With r²SCAN+rVV10, we obtain for pristine MgO(100) after adsorption of 0.7 HF/nm² (1.41 nm² cell) (remark: from a provisional projection) an average O-Mg back-bond ICOHP before surface modification (bonds that stay intact, surface O that receives 1 added H) of -1.44 eV and a mean ICOHP of remaining oxygen–magnesium back bonds after the modification at surface O attached to 1 added H of -0.98 eV.
With ωB97X-D3(BJ), we obtain for gaseous NbOF2 (name: difluorooxoniobium) an energy of zero-point vibrations of 0.181 eV.
Calculations on the Si + Xe system (two neutral atoms in free space) (lowest electronic state found, head-on collision, by centre-of-mass energy) with scalar-relativistic MP2 (remark: not checked against measurements) yield a minimum internuclear distance at a collision energy of 1000 eV of 0.566 Å.
With optB88-vdW//rev-vdW-DF2, we obtain for the reaction Ni(CH2CHCH2)Cp(g) + 2 SiH3Cl(g) → NiSi2(s) + 4 C2H2(g) + 3 H2(g) + 2 HCl(g) (remark: this method missed its lab check, putting depositions too far uphill) an electronic energy change of the reaction, ΔE of 8.38 eV, a Gibbs free energy change at 200 °C for gaseous reactants and products each at 1 bar of 3.82 eV, a Gibbs free energy change at 300 °C for gaseous reactants and products each at 1 bar of 2.99 eV and a Gibbs free energy change at 400 °C for gaseous reactants and products each at 1 bar of 2.16 eV.
Calculations on an inhibitor layer of 3-hexyne (bound by hexyne + H* → C6H11*) on Si(100)-(2×1), with one H on each dimer atom (1.18 nm² cell) with ωB97M-V//r²SCAN+rVV10 (remark: r2SCAN+rVV10 missed its lab check on layers' densities and losses; this layer may not form) yield a reaction energy per molecule for raising the grafting density from 0 to 0.8 nm⁻² of -2.11 eV, a reaction energy per molecule for raising the grafting density from 0.8 to 1.7 nm⁻² of -2.25 eV, a reaction energy per molecule for raising the grafting density from 1.7 to 2.5 nm⁻² of -2.30 eV, a reaction energy per molecule for raising the grafting density from 2.5 to 3.4 nm⁻² of -1.95 eV and a reaction energy per molecule for raising the grafting density from 3.4 to 4.2 nm⁻² of -0.60 eV.
With ωB97M-V//ωB97X-D3(BJ), we obtain for the gas-phase dissociation AsO2Br⁺ → AsOBr + O⁺ (remark: not checked against measurements) a dissociation energy at 0 K of 5.26 eV.
Calculations on W(CO)6 on amorphous SiO2 with 4.1 OH/nm² (coverage 0.69 per nm², intact) with r²SCAN+rVV10 (remark: this method missed its lab check; one small patch, and a learned potential made the glass; the surface is metastable, as it has a lower form) yield an adsorption energy, defined as E(adsorbate/surface) − E(surface) − E(free adsorbate) of -0.77 eV.
Calculations on BHF adsorbed on Ir(111) with rev-vdW-DF2 yield a total net Bader charge summed over the adsorbate atoms of 0.18 e, a ΔΦ_ads at an area of 1.03 nm² per adsorbate of 0.09 eV and a highest harmonic vibrational frequency of the adsorbate of 2477 1/cm.
With optB88-vdW//rev-vdW-DF2, we obtain for the reaction Ru(chd)(CO)2* → Ru(CO)2* + chd* on Ru(0001) (chd: 1,3-cyclohexadiene) (remark: the same calculation in rev-vdW-DF2 missed its lab check; DFT didn't follow the whole path; the saddle is mainly another motion than the bond's breaking) an activation barrier relative to the adsorbed reactant of 1.21 eV.
Calculations on Ir(CH3C(O)CHC(CH2)O)(CO)2 adsorbed on Si-terminated IrSi(011) (axes b < a < c) with rev-vdW-DF2 (remark: a bond is so stretched that an adsorbate may be little more than its pieces) yield a d_max(Ir-C) within the adsorbate of 1.89 Å.
Calculations on the reaction Ni(OH)2* → Ni vacancy + Ni(OH)2(g) at a top Ni atom (originally bonded to 5 Cl) on NiCl2(10-14) (1.44 nm² cell) with RPBE//r²SCAN+rVV10 (remark: not checked against measurements) yield an E_des(etch product) of 2.20 eV.
Calculations on interstitial Si in OsSi (Pm-3m) (in an open site, not as a dumbbell, lowest such form found) with r²SCAN + dilute-defect thermodynamics (remark: not checked against measurements; uses lower magnetic states in which it wasn't relaxed) yield an apparent activation energy of defect formation at 300 °C in the perfectly stoichiometric compound of 6.79 eV, an E_f^eff (300 °C, 0.2 at.% excess Os) of 7.68 eV and an E_f^eff (300 °C, 0.2 at.% excess Si) of 5.90 eV.
Calculations on single Ni atom on freestanding monolayer 1H-MoSe2 with an O_Se substitutional defect in the upper face with HSE06+rVV10 on r²SCAN+rVV10 geometries (remark: not checked against measurements; the path crosses beside the opening; a trap on the path costs more to leave) yield a permeation barrier through the sheet from the upper side, relative to the adsorption site where the atom lands of 0.99 eV and a through-sheet diffusion barrier from below, starting at the landing site of 1.34 eV.
With r²SCAN ΔSCF on r²SCAN+rVV10 geometries, we obtain for a Ru atom (in C8H10O2Ru; bonded to 6 C, and to Ta of the surface) of the adsorbed product of the step Ru(dmbd)(CO)3 → Ru(dmbd)(CO)2* + CO* (dmbd = 2,3-dimethylbutadiene) on bare Ta(110) surface (coverage 0.81 per nm²) (remark: not checked against measurements; the product may have lower forms; less sure for a transition metal in a compound) a core-level Ru 3d5/2 binding-energy shift (relative to Ru bonded to 7 C in gaseous Ru(dmbd)(CO)3, after adding the adsorbate-free surface's work function) of -2.28 eV, an initial-state part of the Ru 3d5/2 shift (relative to Ru bonded to 7 C in gaseous Ru(dmbd)(CO)3, after adding the adsorbate-free surface's work function) of 0.35 eV and a final-state (screening) part of the Ru 3d5/2 shift (relative to Ru bonded to 7 C in gaseous Ru(dmbd)(CO)3, after adding the adsorbate-free surface's work function) of -2.63 eV.
Calculations on the dipolar dissociation (DD) channel e⁻ + AsH(OH) → [OH]⁻ + [AsH]⁺ + e⁻ (gas phase) with PBE0-D3(BJ)//ωB97X-D3(BJ) (remark: not checked against measurements) yield a thermodynamic threshold energy at 0 K of 11.27 eV.
With DFT-r2SCAN, we obtain for an ordered alloy with Cd on 1 of 8 Al sites in AlN (P63mc, #186) (wurtzite structure, neutral Al7CdN8 cell of symmetry P3m1, in tension along [0001], other stresses relaxed) a relative change in volume ΔV/V_0 under 13.8% tensile strain of 9.5 %.
With r²SCAN+rVV10, we obtain for Pca2₁ ZrO2 with Gd on 3.12% and Ta on 3.12% of the cation sites (stress-free, one quasi-random Zr30GdTaO64 cell) an effective number of nearest neighbors of O of 3.4 and a mean interatomic distance from O to its bonded neighbors of 2.144 Å.
With optB88-vdW//rev-vdW-DF2, we obtain for *AlF → *Al + *F on the mixed Al/Ni-terminated NiAl(110) surface (remark: this method puts whole depositions too far uphill) a reaction energy at infinite separation of the adsorbed species of 1.24 eV.
Calculations on an O atom (bonded to 1 In and 2 Ga; to 2 In and 1 Ga without the defect; 2.38 Å from the defect) at an O vacancy (charge +2; the missing O was bonded to 1 In and 2 Ga; nearest metals Ga at 1.6 Å, Ga at 2.1 Å, In at 2.3 Å, In at 3.3 Å and Zn at 3.6 Å) in a-InGaZnO4 model prepared by cooling at 270 K/ps with DFT-r2SCAN (remark: such values missed their lab check; a learned potential made the glass; includes a lasting rearrangement of the glass) yield a nuclear quadrupole coupling constant C_Q of ¹⁷O of 4.11 MHz and a quadrupolar asymmetry parameter η_Q of 0.66.
With ωB97M-V/SMD//B3LYP-D4, we obtain for the third intermediate in the aqueous cleavage of the Si-N bond of Si(OH)3-NHSiF3 (a cluster model of silicon nitride) by HF2⁻ (3 further explicit waters, etchant at 1 mol/L, associative path; at this point: adduct) a Wiberg index of the scissile Si–N bond to the leaving group of 0.32, a net atomic charge of the silicon centre from intrinsic atomic orbitals of 1.91 e, an IAO atomic charge on the departing N atom of -1.02 e and a Wiberg index of the Si–F bond just formed of 0.54.
Calculations on Zr-doped wurtzite Al0.75Sc0.25N with Zr on 6.25% of cation sites and charge-compensating vacancies on 2.08% of cation sites ((0001) film at 0% biaxial strain, one quasi-random Al32Sc12Zr3N48 cell) with DFT-r2SCAN (remark: not checked against measurements) yield a longitudinal wave velocity along the c axis at constant electric displacement of 8.77 km/s.
Calculations on H_i in a-In-Ga-O (In:Ga = 1:2) (180-atom sample no. 2, Fermi level at the conduction band minimum, against ½H2) with HSE06 (relaxed in HSE06) (remark: a learned potential made the glass; not checked against measurements) yield a formation energy of the energetically most favourable site, charge +1 of -0.73 eV, a formation energy of the charge -1 defect at its most stable site, with only hydrides counted in the -1 state of 0.72 eV and a formation energy of the charge -1 defect at its most stable site as an OH group with two electrons trapped alongside of -0.16 eV.
Calculations on Ba-doped polar orthorhombic HfO2 (Pca2₁) with Ba on 3.12% of cation sites and charge-compensating vacancies on 1.56% of O sites ((001) film at +3% biaxial strain, one quasi-random Hf31BaO63 cell, single domain, axis 1 the long one and 3 along the polarization as counted from fluorite) with DFT (LDA) (remark: not checked against measurements) yield an elastic constant C44 of 83 GPa, an elastic constant C55 of 62 GPa and an elastic constant C66 of 96 GPa.
With HSE06 on r²SCAN geometries, we obtain for a Ga atom (bonded to 4 O; 3.03 Å from the defect) at an O vacancy holding one H (charge +1; as H on metal; the missing O was bonded to 2 Ga and 1 Zn; nearest metals Ga at 1.7 Å, Zn at 1.8 Å, Ga at 3.0 Å, Zn at 3.5 Å and Zn at 3.5 Å) in amorphous Ga-Zn-O with Ga:Zn = 1:5 (remark: such values missed their lab check; a learned potential made the glass; includes a lasting rearrangement of the glass; the sign means little, as η is near 1) a ⁷¹Ga quadrupolar coupling constant C_Q of -12.7 MHz.